Simulation summary

When the reaction [C2H3O2]* + TiCl4 → Cl* + [C2H3O2]TiCl3 at a full inhibitor layer of acetic acid (bound by AcOH + OH* → C2H3O2* + H2O; 3.4 per nm²), less one molecule per cell, on amorphous SiO2 with 4.1 OH/nm² (in-plane cell area 1.45 nm²) is calculated with r2SCAN+rVV10 (remark: an unconfirmed saddle; one patch of a glass that a learned potential made; the slab has a lower form), the Bader partial charge on the reacting Si atom in the transition-state structure is 3.30 e, the Bader partial charge on the reacting O atom in the transition-state structure is -1.38 e, the Bader partial charge on the reacting Ti atom in the transition-state structure is 2.11 e and the Bader partial charge on the reacting Cl atom in the transition-state structure is -0.63 e.